[HSE] KAlH4 (space group I41/a, #88): formation energy per atom = -0.23 eV/atom [experimental value: KAlH4 (Pnma): formation enthalpy -183.7 kJ/mol (single crystal, 298 K)]
[HSEsol] LiCd2AlS4 (space group I-4, #82): cell volume per atom = 21.7 A^3/atom
[r²SCAN] Nb4MnB5 (space group Cmcm, #63): cell volume per atom = 10.9 A^3/atom
[r2SCAN+rVV10] ZrBrCl (space group P-3m1, #164): formation energy per atom = -1.77 eV/atom
[r2SCAN+rVV10] TbS2 (space group P4/nmm, #129) (remark: 4f moments left out): net spin moment = 0.00 μ_B/atom
[r²SCAN] hexagonal Laves phase Mn2Co3Ge: max. atomic moment = 3.84 μ_B, Fermi-level spin polarization magnitude = 62 %, energy of the lowest non-ferromagnetic order relative to the ferromagnetic state = 21.5 meV per magnetic atom
[GGA-PBE] Zr2TiSi6 (space group Cmcm, #63): net spin moment = 0.00 μ_B/atom
[r2SCAN+rVV10] PbCu2O2 (space group C2/c, #15): mass density = 8.31 g/cm³, energy above the convex hull of competing phases = 15 meV atom⁻¹, E_coh = 4.22 eV/atom
[GGA-PBE] Li2CuO2(O2) (space group P2/m, #10): formation energy per atom = -1.00 eV/atom
[LDA against the same mixture] U2Co5B4 (space group Fmmm, #69), compare: mixture: formation energy with respect to competing phases (LDA) = 70 meV atom⁻¹
[r²SCAN] CdSi2As2 (space group P1, #1): net spin moment = 0.00 μ_B/atom
[r2SCAN+rVV10] TlRhSn2S6 (space group Cmcm, #63): net spin moment = 0.00 μ_B/atom
[r²SCAN] Zr8H9 (space group Fm-3m): calculated energy gap = 0.00 eV
[r2SCAN+rVV10] LiCaC2N (space group Cm): net spin moment = 0.00 μ_B/atom
[r²SCAN] Hf2TeS3 (space group P3m1): net spin moment = 0.00 μ_B/atom
[r²SCAN] Li3Co2Si2 (space group R-3m, #166): cell volume per atom = 11.8 A^3/atom
[r²SCAN] K2CuAuF6 (space group I4/mmm): mass density = 4.91 g/cm³, E_coh = 3.51 eV/atom, N(EF) = 0.05 per eV per atom
[r²SCAN] KSrAu2Si2 (space group P-6m2, #187): net spin moment = 0.00 μ_B/atom
[r²SCAN] Ti2CBi (space group P63/mmc, #194): net spin moment = 0.00 μ_B/atom
[r2SCAN+rVV10] NaCaAu2Sb2 (space group P3m1, #156): G = 30 GPa, tensile modulus = 79 GPa
[r²SCAN] Sc16Ge7Si6 (space group P2/m, #10): formation energy per atom = -0.71 eV/atom
[GGA-PBE] CsTi3Sb5 (space group P6/mmm, #191): cell volume per atom = 30.5 A^3/atom
[r²SCAN] NbAuZn (space group P63/mmc, #194): net spin moment = 0.00 μ_B/atom
[r2SCAN+rVV10] IrBrCl2 (space group C2/m): formation energy per atom = -0.64 eV/atom